Simulation summary

formula	symmetry	method	calculated electronic band gap [eV]
HfNb3Mo2N6	P3m1	GGA-PBEsol	0.0